Crystal, Case, Functional, Remark, Continuum solvation correction ΔΔG_solv to the free-energy barrier at 25 °C [kJ mol⁻¹], ΔZPE term of the free-energy barrier ΔG‡ at 25 °C [kJ mol⁻¹], ΔH_therm contribution to ΔG‡(25 °C) [kJ mol⁻¹], "Entropic component of the activation free energy (−TΔS, 25 °C) [kJ mol⁻¹]"
the aqueous cleavage of the Ge-Ge bond of Ge(GeH3)(OH)2-GeH3 (a cluster model of germanium) by HF2⁻, "3 further explicit waters, etchant at 1 mol/L, associative path", ωB97M-V/SMD//B3LYP-D4, this method missed its lab check; ωB97M-V's barriers for Ge and SiGe are far above those from measured etch rates, 77.2, -1.3, -2.1, 58.7